{"compound": "RbKLaTaO5", "space_group": "P4/nmm", "method": "r²SCAN", "volume [Å^3/atom]": 18.1}